Calculated properties

When a rhodium-for-zinc substitution (Rh(Zn)) in wurtzite ZnO in P6₃mc, hexagonal (neutral, 3 unpaired electrons, 1e20 defects/cm³, averaged over directions) is calculated with PBEsol (partly with r2SCAN force constants) + T-matrix and Boltzmann transport (remark: the same calculation in r2SCAN missed its lab check; leaves out scattering by the defect's spin or reorientation), the lattice thermal conductivity at 300 K (with only the defect's mass change) is 42.1 W/(m K) and the lattice thermal conductivity at 300 K (with only the defect's force-constant change) is 29.4 W/(m K).
We ran r2SCAN + T-matrix and Boltzmann transport on a niobium-for-silicon substitution (Nb(Si)) in 4H-SiC in P6₃mc, hexagonal (4H polytype, quasi-cubic (k) Si site, charge -1, 2 unpaired electrons, no free-carrier scattering, averaged over directions) (remark: this method missed its lab check on dopants that give free carriers; the defect's scattering is probably a little low; leaves out scattering by the defect's spin or reorientation; rough, as its electronic state depends on the k-points) and found that its lattice thermal conductivity at 300 K (1e17 defects/cm³) is 425 W/(m K), its lattice thermal conductivity at 300 K (1e18 defects/cm³) is 398 W/(m K), its lattice thermal conductivity at 300 K (1e19 defects/cm³) is 307 W/(m K) and its lattice thermal conductivity at 300 K (1e20 defects/cm³) is 162 W/(m K).